Computed values

Crystal & Symmetry & Theory & D(E) averaged from about 0.4 eV below to about 0.4 eV above E$_{F}$ [states/eV per atom] \\
\hline
Sn$_{3}$Ge$_{3}$Si$_{8}$ & #1 & r²SCAN & 0.043 \\